Ti_W in free-standing monolayer 2H-WSe2 under 2% biaxial tensile strain was studied in rev-vdW-DF2, where its favoured charge state q for EF in the middle of the gap equals -1 e.
AlMe2Cl adsorbed on bare diamond(100), with symmetric dimers (2×1) (molecular adsorbate, areal density 0.99 nm⁻²) was studied in r2SCAN+rVV10 (remark: partly dissociated, with a bond stretched by over 18%; at best metastable, as a reacted form is lower in r2SCAN+rVV10), where its E_def(surface) equals 0.74 eV and its adsorbate-surface interaction energy relative to the deformed fragments equals -3.76 eV.
Within DFT-HSE06, interstitial As (As_i) in AlInP2 (P-4m2, No. 115) (using elemental reference phases for the atomic chemical potentials) (remark: a lower state may be missing; not checked against measurements) is found to have a defect formation energy at mid-gap of 3.25 eV, a favored charge state for the Fermi level at the gap center of 1 e, a formation energy in the +3 charge state with the Fermi level at the valence band maximum of 2.05 eV, a formation energy in the +1 charge state with the Fermi level at the valence band maximum of 2.11 eV, a formation energy in the 0 charge state with the Fermi level at the valence band maximum of 3.29 eV and a formation energy in the -1 charge state with the Fermi level at the valence band maximum of 4.84 eV.
The Hf–N complex (Hf_Al–N_i) in AlN (charge state +1, C1 symmetry, close to Cs) was studied in PBEsol at r2SCAN's lattice (remark: the structure changed as it relaxed), where its length of the defect's N-N bond equals 1.363 Å.
Within DFT-r2SCAN, B on Ga's site next to Mn on Ga's site in wurtzite GaN (P63mc) (charge -1, C1 symmetry, local vibrational mode: the highest of 7, mainly a stretch of N-B) is found to have a fraction of the mode's kinetic energy localized on the defect's B atom of 0.52, a normalized kinetic energy distribution (KED) weight in the mode for a neighboring N atom 1.58 Å away from the defect's B of 0.19, a normalized kinetic energy distribution (KED) weight in the mode for a neighboring N atom 1.71 Å away from the defect's B of 0.06, a normalized kinetic energy distribution (KED) weight in the mode for a neighboring N atom 1.66 Å away from the defect's B of 0.05, a normalized kinetic energy distribution (KED) weight in the mode for a neighboring N atom 1.69 Å away from the defect's B of 0.05 and a vibration angle of the defect's B atom with respect to the c-axis of 72 degrees.
gaseous MnCp(OH) (name: (cyclopentadienyl)(hydroxo)manganese) was studied in binary-encounter-Bethe (BEB) theory on G0W0 levels//ωB97X-D3(BJ) (remark: not checked against measurements), where its total electron-impact ionization cross section at the peak equals 17.6 Å² and its position of the maximum in the electron ionisation cross-section equals 80 eV.
An unsupported (001) film with a thickness of 1.09 nm, made of HfSi2 (Cmcm, No. 63) (6-monolayer film, J ∥ [1-10], 300 K) was studied in DFT-r2SCAN (remark: not checked against measurements), where its Sharvin conductance per unit width with EF shifted by -0.2 eV equals 5.05 G₀/nm, its Sharvin conductance per unit width with EF shifted by -0.1 eV equals 4.44 G₀/nm, its Sharvin conductance per unit width with EF shifted by +0.1 eV equals 4.02 G₀/nm and its Sharvin conductance per unit width with EF shifted by +0.2 eV equals 3.73 G₀/nm.
Within rev-vdW-DF2, an ordered monolayer of the thiol C18H38S (R-SH → RS* + ½ H2, R = octadecyl) on clean Al(111) (molecular coverage 4.84 nm⁻², 1 per periodic cell) (remark: this kind of calculation missed its lab check; such changes were mostly too negative; a thicker slab binds a little more weakly) is found to have a work function shift relative to the uncoated surface of -0.84 eV.